DFT results

compound, system, functional, remark, result
interstitial C at the asymmetric 61.9° grain boundary (1 -5 5)/(-7 -1 1) (Σ17) in fluorite CoSi2, "site ranked 35 of 107 from the most stable by a learned potential, 0.99 solute atoms per nm²", LAK + Landauer transport, the same calculation in r2SCAN missed its lab check on pure metals' clean boundaries; it moved off that site as it relaxed; may depend on the cell's size; may not be converged, segregation-induced change in GB specific resistance 0.42 fΩ m²; ASR (area-specific resistance) 3.51 fΩ m²; R̄ (incident from (1 -5 5) grain) 73.7 %; R̄ (incident from (-7 -1 1) grain) 73.3 %; Landauer G/A 0.2093 ×10¹⁵ S/m²
C2H6(a) → 2 CH3(a) over Ru(0001), -, harmonic transition-state theory on r²SCAN+rVV10//rev-vdW-DF2, the same calculation in rev-vdW-DF2 missed its lab check on barriers, "log10(kf/s⁻¹) at 200 °C -8.4; log10(kf/s⁻¹) at 300 °C -4.9; log10(kf/s⁻¹) at 400 °C -2.5; lg(k_rev/s⁻¹) at 300 °C, site-normalised, unit coverages -10.5; common logarithm of the reaction probability per molecule striking the surface from the gas at 300 °C -16.0"